Computed values

trigonal Be2Fe(PO4)2 (P-3, No. 147), element: Fe; r2SCAN+U+V (U and V by linear response); largest moment of an atom by r2SCAN+U+V: 3.59 μB
Ag3NiF6 (P21/c), element: Ni; r2SCAN+U+V (U and V by linear response); largest moment of an atom by r2SCAN+U+V: 1.77 μB
tetragonal Rb2NiPdF6 (P4/mmm, No. 123), element: Pd; r2SCAN+U+V (U and V by linear response); largest moment of an atom by r2SCAN+U+V: 1.76 μB
orthorhombic FeOCl (iron(III) oxychloride) (Pmmn, No. 59), element: Fe; r2SCAN+U+V (U and V by linear response); largest moment of an atom by r2SCAN+U+V: 3.95 μB
perovskite potassium trifluoronickelate (Pm-3m, No. 221), element: Ni; r2SCAN+U+V (U and V by linear response); largest moment of an atom by r2SCAN+U+V: 1.77 μB
orthorhombic Mn2OCl2 (Fddd, No. 70), element: Mn; r2SCAN+U+V (U and V by linear response); largest moment of an atom by r2SCAN+U+V: 4.14 μB
trigonal MnPd2F6 (P-31m, No. 162), element: Pd; r2SCAN+U+V (U and V by linear response); largest moment of an atom by r2SCAN+U+V: 4.26 μB
monoclinic NaTiF4 (P2_1/c, No. 14), element: Ti; r2SCAN+U+V (U and V by linear response); largest moment of an atom by r2SCAN+U+V: 0.70 μB